AgCu₆ (C2/m); LDA; N(E) within ~0.2 eV of EF: 0.285 states/eV per atom
MgCuO2 (I41/amd), (001) surface, 4.5 Å film; PW91; N(E) within ~0.2 eV of EF: 0.321 states/eV per atom
MnNiTe2 (P-3m1); GGA-PBE; N(E) within ~0.2 eV of EF: 0.579 states/eV per atom; average band velocity magnitude at EF: 4.286 10⁵ m/s; near-EF spin polarization: 9.59 %; maximum local spin moment: 3.330 μ_B
PtCuAl₄ (P4/mmm), (101) facet, 10.1 Å film; GGA-PBE; N(E) within ~0.2 eV of EF: 0.402 states/eV per atom
Hf₂Au (I4/mmm), (001) facet, 17.3 Å film; PW91; N(E) within ~0.2 eV of EF: 1.063 states/eV per atom
CoCuSi₂ (Pmc2₁), (010) facet, 17.0 Å film; WC; N(E) within ~0.2 eV of EF: 0.425 states/eV per atom
LiZn (Fd3̄m), (001) facet, 7.4 Å film; rSCAN; N(E) within ~0.2 eV of EF: 0.460 states/eV per atom
VNbO4 (Imm2), (100) surface, 8.0 Å film; optB88-vdW (remark: doubtful); N(E) within ~0.2 eV of EF: 0.207 states/eV per atom; near-EF spin polarization: 99.98 %